Calculated properties

CoGa2O4 (P4122)
functional: r2SCAN+U shifted to the HSE06 gap
refractive index in the long-wavelength limit: 1.95
high-frequency dielectric constant ε∞: 3.80
real part of the complex refractive index at 589 nm: 1.99
double refraction at long wavelengths: 0.011
optical anisotropy Δn (589 nm): 0.013
V-number: 33
expt.: CoGa2O4 (spinel, Fd-3m): refractive index 1.999 (single crystal, at 600 nm, ellipsometry)